SrRuPF (P4/nmm), (1 0 0) surface, d_slab = 10.0 Å / HSE (remark: doubtful: it includes the strain energy of another functional's geometry) / surface energy σ 1.27 J m-2
MgMnVP2O8F2 (P-1), neutral native vanadium interstitial, calculated in a cell of 30 atoms / GGA-PBEsol / net μ_spin per cell 17 Bohr magnetons / maximum local spin moment 4.211 Bohr magnetons
Hf3NbN4 (R-3m), (11-20) surface, d_slab = 6.3 Å / PET-OMat-S (machine-learned potential) / surface energy σ 2.15 J m-2
Ta4SiSe8 (F-43m), silicon-site bismuth, 1 of 4 replaced / optB88-vdW / near-Fermi-level density of states (DOS, window half-width ≈ 0.4 eV) 0.553 states/eV per atom
Mg3PdIn, (001) film, about 9 Å thick (on the ordered crystal's own axes), with Al for the outermost In / GGA-PBEsol / calculated band gap E_g 0.00 eV
KAgCdS2 (P2/c), neutral potassium vacancy, 30-atom cell, μ_i = μ_i(pure element) / PET-OMat-S (machine-learned potential) / defect formation enthalpy ΔH_f 2.64 eV
Sn3TeSe3 (P21/m), (001) surface, 11.6 Å film / GGA-PBEsol / surface energy σ 0.22 J m-2
Fe2RuB3 (R32) / HSE / calculated band gap E_g 0.00 eV
NaAgN2O4 (Fdd2), (100) surface, 5.8 Å film / HSE (remark: doubtful: the cells may differ in a second way, such as a distortion that only some of them made, so their differences needn't come from the stated change) / calculated band gap E_g 3.97 eV
YAgOSe (R-3m), (11-20) surface, d_slab = 3.9 Å / r²SCAN+rVV10 / surface energy σ 0.77 J m-2
La2RuNi3Si4 (P-4m2), Pd substituting for Ru, 1 in 4 / HSEsol / near-Fermi-level density of states (DOS, window half-width ≈ 0.4 eV) 0.378 states/eV per atom
SrZrN2 (R-3m), neutral zirconium-on-strontium antisite defect, 52-atom cell, μ_i = μ_i(pure element) / DFT-LDA (remark: doubtful: it includes the strain energy of another functional's geometry) / defect formation enthalpy ΔH_f -1.23 eV